DFT results

Task: estimate the PET-OMat-S+D3(BJ) (machine-learned potential) result for ScPS2Se2 (C2).
Answer: polycrystalline shear modulus in the Voigt-Reuss-Hill approximation 20.75 GPa, VRH-averaged elastic modulus E 51.06 GPa, ν (Hill average) 0.231, longitudinal acoustic velocity (polycrystalline average) 4.107 km/s, transverse wave speed c_T in a polycrystalline solid 2.430 km/s and Debye temperature derived from elastic moduli 279.9 K

Task: estimate the HSE06 result for KNbS2 (P-6m2).
Answer: calculated VBM–CBM gap 1.3 eV

Q: What does rVV10 give for Fe3PdO (Pm-3m)?
A: The DOS within ~0.2 eV of E_F is 0.916 states/eV per atom, the near-E_F spin polarization is -79.63 % and the maximum spin magnetic moment on a single atom is 2.593 μB.

Q: What does PBEsol give for Pd3PtAs8 (R-3)?
A: The incompressibility is 135 GPa.

Task: estimate the r2SCAN+D3(BJ)-ATM result for La3AsO6 (R-3).
Answer: direction-averaged optical dielectric constant 4.869, n_∞ (orientational average) 2.207 and birefringence Δn (n_e − n_o) -0.086

Q: What does PBEsol give for Ti2Sn3C5 (R3m)?
A: The lowest zone-center optical phonon frequency (negative if imaginary) is 65.97 1/cm, the direction-averaged optical dielectric constant is 12.71, the lattice thermal conductivity (κ_xx + κ_yy + κ_zz)/3 at room temperature is 52.63 W/(m K), the lattice thermal conductivity perpendicular to the c axis at room temperature is 69.20 W/(m K), the Tr(κ_L)/3 at room temperature with zero isotopic mass variance is 65.22 W/(m K) and the n_∞ (orientational average) is 3.565.

Task: estimate the GFN1-xTB (tight binding) result for 1T-niobium(IV) selenide (sheared by +5.4% between the [11-20] and [0001] axes).
Answer: DOS within ~0.2 eV of E_F 1.206 states/eV per atom, average Fermi velocity 2.022 10⁵ m/s, energy relative to the unstrained structure 6.389 meV atom⁻¹ and shearing stress 2.144 GPa

Q: What does PET-OMat-S+D3(BJ) (machine-learned potential) give for Cu2CdGeTe4 (I-42m) (with the lattice vectors of Cu2ZnGeTe4) (remark: without LO-TO splitting)?
A: The highest phonon wavenumber at q = 0 (without LO–TO splitting) is 246 1/cm.